- Ti₂AlN (P6₃/mmc), vacancy-assisted molybdenum migration, on Al's site, paired with a vacancy of Al: r²SCAN (remark: this method missed its lab check) activation energy of diffusion at a fixed vacancy concentration 1.03 eV
- RuAl (CsCl prototype), Σ5 (310)[001] symmetric tilt GB, W on Al site, substituting for Al 0.9 Å from the boundary plane, one solute atom per 0.84 nm²: r²SCAN (remark: not checked against measurements) impurity segregation energy with respect to a substitutional lattice site in bulk RuAl (negative if bound) 1.05 eV